- amorphous indium gallium zinc oxide with an atomic ratio of In:Ga:Zn = 10:1:1, O atom (bonded to 4 In; 2.98 Å from the defect) at interstitial H (charge -1; as H on metal; nearest metals In at 1.9 Å, In at 2.2 Å, In at 2.6 Å, In at 3.2 Å and In at 3.3 Å): LAK on r2SCAN geometries (remark: such values missed their lab check; a learned potential made the glass; usually not the lowest form at this charge) oxygen-17 quadrupolar coupling C_Q -1.53 MHz
- amorphous indium gallium zinc oxide with an atomic ratio of In:Ga:Zn = 1:2:1, O atom (bonded to 1 In, 1 Ga and 1 Zn; 3.16 Å from the defect) at interstitial H (charge -1; as a hydroxyl; nearest metals Ga at 2.5 Å, Ga at 2.6 Å, Zn at 2.6 Å, In at 2.8 Å and Ga at 2.8 Å): r²SCAN (remark: such values missed their lab check; a learned potential made the glass; it may ionize in a larger cell; metals trap two of the electrons, and in HSE06 such forms are almost never as stable as charge +1; the sign means little, as η is near 1) oxygen-17 quadrupolar coupling C_Q 4.19 MHz, asymmetry parameter of the nuclear quadrupole interaction 0.98
- amorphous In-Ga-Zn oxide (In:Ga:Zn = 5:1:6), O atom (bonded to 2 In, 1 Ga and 1 Zn at 1.87 to 2.30 Å), defect-free, quenched sample 4: HSE06 on r2SCAN geometries (remark: such values missed their lab check; a learned potential made the glass) oxygen-17 quadrupolar coupling C_Q -2.84 MHz
- amorphous InZnO_x (In/Zn = 1/1), O atom (bonded to 2 In and 2 Zn at 2.01 to 2.26 Å), undefected host, quenched structure no. 2: r2SCAN with semicore states (remark: such values missed their lab check; a learned potential made the glass) oxygen-17 quadrupolar coupling C_Q 3.39 MHz
- amorphous In-Ga-Zn oxide (In:Ga:Zn = 2:1:2), O atom (bonded to 3 In and 1 Zn; 2.46 Å from the defect) at an O vacancy (charge +2; the missing O was bonded to 2 In, 1 Ga and 1 Zn; nearest metals Ga at 2.1 Å, Zn at 2.4 Å, In at 2.4 Å, In at 2.6 Å and Ga at 3.2 Å): HSE06 on r2SCAN geometries (remark: such values missed their lab check; a learned potential made the glass) oxygen-17 quadrupolar coupling C_Q 3.59 MHz
- amorphous GaZnO_x (Ga/Zn = 1/2), O atom (bonded to 3 Ga; 3.18 Å from the defect) at an O vacancy holding one H (charge +1; as H on metal; the missing O was bonded to 2 Ga and 1 Zn; nearest metals Ga at 1.7 Å, Zn at 2.9 Å, Ga at 3.0 Å, Zn at 3.4 Å and Zn at 3.4 Å): r²SCAN (remark: such values missed their lab check; a learned potential made the glass) oxygen-17 quadrupolar coupling C_Q 4.38 MHz, asymmetry parameter of the nuclear quadrupole interaction 0.36
- amorphous indium gallium zinc oxide with an atomic ratio of In:Ga:Zn = 2:1:1, O atom (bonded to 3 In at 2.07 to 2.18 Å), undefected host, quenched structure no. 1: LAK on r2SCAN geometries (remark: such values missed their lab check; a learned potential made the glass) oxygen-17 quadrupolar coupling C_Q 4.16 MHz
- amorphous indium gallium zinc oxide with an atomic ratio of In:Ga:Zn = 4:1:1, O atom (bonded to 3 In and 1 Ga; 3.18 Å from the defect) at interstitial H (charge -1; as H on metal; nearest metals In at 1.9 Å, In at 2.1 Å, In at 2.9 Å, In at 3.0 Å and Zn at 3.4 Å): HSE06 on r2SCAN geometries (remark: such values missed their lab check; a learned potential made the glass; usually not the lowest form at this charge) oxygen-17 quadrupolar coupling C_Q 1.62 MHz
- am-InGaZnO₄, O atom (bonded to 1 In, 1 Ga and 2 Zn; to 1 Ga and 2 Zn without the defect; 2.89 Å from the defect) at interstitial H (charge -1; as H on metal; nearest metals Zn at 1.7 Å, Ga at 1.8 Å, Zn at 2.7 Å, Ga at 2.9 Å and Zn at 3.0 Å): HSE06 on r2SCAN geometries (remark: such values missed their lab check; a learned potential made the glass; usually not the lowest form at this charge) oxygen-17 quadrupolar coupling C_Q 2.15 MHz
- amorphous indium gallium zinc oxide with an atomic ratio of In:Ga:Zn = 5:1:3, O atom (bonded to 2 In and 2 Zn; 3.13 Å from the defect) at interstitial H (charge -1; as H on metal; nearest metals Zn at 1.7 Å, Zn at 1.8 Å, Zn at 1.9 Å, In at 3.3 Å and In at 3.3 Å): HSE06 on r2SCAN geometries (remark: such values missed their lab check; a learned potential made the glass; usually not the lowest form at this charge) oxygen-17 quadrupolar coupling C_Q -2.28 MHz
- amorphous InZnO_x (In/Zn = 1/2), O atom (bonded to 1 In and 3 Zn; 3.62 Å from the defect) at interstitial H (charge +1; as a hydroxyl; nearest metals Zn at 2.5 Å, In at 2.5 Å, In at 2.7 Å, In at 2.7 Å and In at 2.8 Å): HSE06 on r2SCAN geometries (remark: such values missed their lab check; a learned potential made the glass) oxygen-17 quadrupolar coupling C_Q -4.61 MHz
- amorphous In-Ga-Zn oxide (In:Ga:Zn = 2:1:3), O atom (bonded to 1 In and 2 Zn; 3.72 Å from the defect) at interstitial H (charge -1; as a hydroxyl; nearest metals Zn at 2.4 Å, Zn at 2.6 Å, In at 2.7 Å, In at 2.7 Å and Zn at 2.8 Å): LAK on r2SCAN geometries (remark: such values missed their lab check; a learned potential made the glass; it may ionize in a larger cell; metals trap two of the electrons, and in HSE06 such forms are almost never as stable as charge +1; includes a lasting rearrangement of the glass) oxygen-17 quadrupolar coupling C_Q 3.82 MHz
- amorphous InGaO_x (In/Ga = 1/2), O atom (bonded to 1 In and 2 Ga at 1.86 to 2.09 Å), undefected host, quenched structure no. 2: LAK on r2SCAN geometries (remark: such values missed their lab check; a learned potential made the glass) oxygen-17 quadrupolar coupling C_Q 5.56 MHz
- amorphous indium gallium zinc oxide with an atomic ratio of In:Ga:Zn = 1:1:4, O atom (bonded to 1 In, 1 Ga and 1 Zn; 2.81 Å from the defect) at interstitial H (charge -1; as H on metal; nearest metals Ga at 1.6 Å, In at 2.2 Å, Zn at 2.5 Å, In at 3.4 Å and Ga at 3.5 Å): LAK on r2SCAN geometries (remark: such values missed their lab check; a learned potential made the glass; usually not the lowest form at this charge; includes a lasting rearrangement of the glass) oxygen-17 quadrupolar coupling C_Q 3.79 MHz
- amorphous GaZnO_x (Ga/Zn = 1/5), O atom (bonded to 4 Zn; 3.02 Å from the defect) at interstitial H (charge -1; as H on metal; nearest metals Zn at 1.7 Å, Zn at 1.8 Å, Zn at 2.6 Å, Zn at 3.3 Å and Zn at 3.3 Å): HSE06 on r2SCAN geometries (remark: such values missed their lab check; a learned potential made the glass; usually not the lowest form at this charge) oxygen-17 quadrupolar coupling C_Q 1.97 MHz
- amorphous In-Ga-Zn oxide (In:Ga:Zn = 4:2:3), O atom (bonded to 2 In, 1 Ga and 1 Zn at 1.86 to 2.41 Å), defect-free, quenched sample 6: HSE06 on r2SCAN geometries (remark: such values missed their lab check; a learned potential made the glass) oxygen-17 quadrupolar coupling C_Q 1.74 MHz